Calculated properties

Task: estimate the r2SCAN+rVV10 result for CaCl9Cs3Sr2 in P-3m1.
Answer: average volume per atom 33.9 Å3/atom